Compound; Symmetry; System; Functional; Remark; Surface energy [J/m2]
CoFe₃Mn(110) surface; Imm2; t_film = 7.9 Å; r2SCAN; doubtful: it includes the strain energy of another functional's geometry; 2.3
Ni₂Ti₃Si₄(001) surface; C2/m; t_film = 6.8 Å; PBEsol; -; 2.1
CoUP₂(100) surface; P4/nmm; t_film = 5.5 Å; BEEF-vdW; doubtful: it includes the strain energy of another functional's geometry; 1.6
Nb3Ni5Sb5; C2; (100) surface, 9.2 Å film; LDA; doubtful: it includes the strain energy of another functional's geometry; 1.9
CuGdO₃(100) surface; Pnma; t_film = 6.2 Å; MACE-MPA-0 (machine-learned potential); -; 1.0
Na₂KSb(110) surface; Fm-3m; t_film = 8.2 Å; rev-vdW-DF2; doubtful: it includes the strain energy of another functional's geometry; 0.5
In3Se4; C2/m; (110) surface, 11.4 Å film; r²SCAN+SOC; doubtful: it includes the strain energy of another functional's geometry; 0.2
InBi₂SbTe₆(010) surface; Imm2; t_film = 9.5 Å; r2SCAN; doubtful: it includes the strain energy of another functional's geometry; 0.2
Ni₄Co₄Fe(001) surface; I4/mmm; t_film = 6.9 Å; HISS; doubtful: it includes the strain energy of another functional's geometry; 0.9
Ga₂Ru₂La₂C(100) surface; C2/m; t_film = 12.9 Å; N12; doubtful: it includes the strain energy of another functional's geometry; 1.7
SnNbTa(100) surface; I4mm; t_film = 3.5 Å; HISS+SOC; doubtful: it includes the strain energy of another functional's geometry; 2.3
Fr₂PoCl₄Br₂(101) surface; I4/mmm; t_film = 12.4 Å; r2SCAN; -; 0.1
barium trisulfide (BaS₃); Aea2; (100)-oriented surface, t_film = 3.4 Å; HISS; doubtful: it includes the strain energy of another functional's geometry; 0.3
Zr2Ni3CuGa2; P3m1; (11-20) surface, 4.1 Å film; SevenNet-0 (machine-learned potential); -; 1.5
CoCr₅(100) surface; Cmmm; t_film = 4.0 Å; MACE-MPA-0 (machine-learned potential); -; 2.4
Zn₃Ca₂(100) surface; Immm; t_film = 8.8 Å; BEEF-vdW; doubtful: it includes the strain energy of another functional's geometry; 0.7
HfNiAs₂(100) surface; P4/nmm; t_film = 7.6 Å; LDA; -; 1.6
Al₅NiPt₃(11-20) surface; P3m1; t_film = 8.3 Å; MS-B86bl; doubtful: it includes the strain energy of another functional's geometry; 1.4
Sc₆SiS₅(010) surface; C2/m; t_film = 5.5 Å; HSE06; doubtful: it includes the strain energy of another functional's geometry; 1.0
ordered Ta₀.₆₂₅Nb₀.₃₇₅(110) surface; P4/mmm; t_film = 4.6 Å; PET-OMAD-S (machine-learned potential); -; 2.4
Y2Ta2C3; C2/m; (001) surface, 16.3 Å film; PBEsol; -; 2.0
scandium monotelluride (ScTe); P4/nmm; (110)-oriented surface, t_film = 11.3 Å; BEEF-vdW; doubtful: it includes the strain energy of another functional's geometry; 0.4
SnInAu(110) surface; F-43m; t_film = 11.7 Å; PET-OMat-S (machine-learned potential); -; 0.4
Ni₇PdFe₄(001) surface; P-1; t_film = 18.4 Å; PET-OMat-S (machine-learned potential); -; 2.2